Simulation summary

r2SCAN meta-GGA predicts that Zr₄PN₂ (space group Cmcm, No. 63) has a R(450 nm) of 51 %, a R(550 nm) of 56 %, a R(633 nm) of 55 % and a R(650 nm) of 56 %.
r2SCAN meta-GGA predicts that PtCu₄Au (space group Pmmm, No. 47) has a R(450 nm) of 57 %, a R(550 nm) of 64 %, a R(633 nm) of 65 % and a R(650 nm) of 65 %.
r2SCAN meta-GGA predicts that PrMg₁₂ (space group I4/mmm, No. 139) has a R(450 nm) of 80 %, a R(550 nm) of 78 %, a R(633 nm) of 79 % and a R(650 nm) of 78 %.
r2SCAN meta-GGA gives HfPdAu (space group C2/m) a R(450 nm) of 44 %, a R(550 nm) of 41 %, a R(633 nm) of 36 % and a R(650 nm) of 35 %.
r2SCAN meta-GGA gives ZnGa4Al2 (space group P21/m) a R(450 nm) of 86 %, a R(550 nm) of 86 %, a R(633 nm) of 86 % and a R(650 nm) of 86 %.
r2SCAN meta-GGA gives Nb3Au (space group Cmmm) a R(450 nm) of 57 %, a R(550 nm) of 61 %, a R(633 nm) of 66 % and a R(650 nm) of 67 %.
r2SCAN meta-GGA gives MgAu₄Zn₅ (space group C2/m, No. 12) a R(450 nm) of 78 %, a R(550 nm) of 76 %, a R(633 nm) of 77 % and a R(650 nm) of 77 %.
r2SCAN meta-GGA predicts that ScTi₂Rh₃ (space group P4/mmm, No. 123) has a R(450 nm) of 45 %, a R(550 nm) of 44 %, a R(633 nm) of 50 % and a R(650 nm) of 51 %.
r2SCAN meta-GGA predicts that KLiSn (space group I4/mmm, No. 139) has a R(450 nm) of 36 %, a R(550 nm) of 27 %, a R(633 nm) of 21 % and a R(650 nm) of 20 %.
r2SCAN meta-GGA gives Zn₅Ga₂Al₄ (space group C2/m, No. 12) a R(450 nm) of 82 %, a R(550 nm) of 83 %, a R(633 nm) of 83 % and a R(650 nm) of 82 %.
r2SCAN meta-GGA predicts that RhPd₆Cu (space group P4/mmm, No. 123) has a R(450 nm) of 67 %, a R(550 nm) of 71 %, a R(633 nm) of 73 % and a R(650 nm) of 73 %.
r2SCAN meta-GGA gives K₆Au₂HgO (space group C2/m, No. 12) a R(450 nm) of 23 %, a R(550 nm) of 18 %, a R(633 nm) of 20 % and a R(650 nm) of 20 %.
r2SCAN meta-GGA predicts that TiNbRu₂ (space group P4/mmm, No. 123) has a R(450 nm) of 62 %, a R(550 nm) of 58 %, a R(633 nm) of 56 % and a R(650 nm) of 56 %.
r2SCAN meta-GGA predicts that CaY₂ZrAs₄ (space group P2/m, No. 10) has a R(450 nm) of 35 %, a R(550 nm) of 41 %, a R(633 nm) of 40 % and a R(650 nm) of 40 %.
r2SCAN meta-GGA predicts that La₂Mg₄RuPt (space group Amm2, No. 38) has a R(450 nm) of 55 %, a R(550 nm) of 54 %, a R(633 nm) of 55 % and a R(650 nm) of 56 %.
r2SCAN meta-GGA predicts that TiVMo₄ (space group C2/m, No. 12) has a R(450 nm) of 59 %, a R(550 nm) of 60 %, a R(633 nm) of 60 % and a R(650 nm) of 61 %.
r2SCAN meta-GGA predicts that SmAsS (space group Pnma, No. 62) has a R(450 nm) of 36 %, a R(550 nm) of 44 %, a R(633 nm) of 45 % and a R(650 nm) of 44 %.
r2SCAN meta-GGA predicts that Y₂CuGe₆ (space group Amm2, No. 38) has a R(450 nm) of 60 %, a R(550 nm) of 62 %, a R(633 nm) of 64 % and a R(650 nm) of 64 %.
r2SCAN meta-GGA gives Pd15AuIn4 (space group P4/mmm) a R(450 nm) of 56 %, a R(550 nm) of 64 %, a R(633 nm) of 60 % and a R(650 nm) of 61 %.
r2SCAN meta-GGA gives TbReB₄ (space group Pbam, No. 55) a R(450 nm) of 42 %, a R(550 nm) of 44 %, a R(633 nm) of 44 % and a R(650 nm) of 45 %.
r2SCAN meta-GGA gives MgHfCuAu (space group F-43m) a R(450 nm) of 37 %, a R(550 nm) of 40 %, a R(633 nm) of 52 % and a R(650 nm) of 54 %.
r2SCAN+rVV10 predicts that SnTeSe₄ (space group P2/m, No. 10) has a R(450 nm) of 48 %, a R(550 nm) of 45 %, a R(633 nm) of 42 % and a R(650 nm) of 41 %.
r2SCAN meta-GGA gives Ag₄Au₅Sn (space group P4/mmm, No. 123) a R(450 nm) of 64 %, a R(550 nm) of 74 %, a R(633 nm) of 79 % and a R(650 nm) of 80 %.
r2SCAN meta-GGA gives orthorhombic perovskite SrNbO₃ a R(450 nm) of 3 %, a R(550 nm) of 18 %, a R(633 nm) of 76 % and a R(650 nm) of 79 %.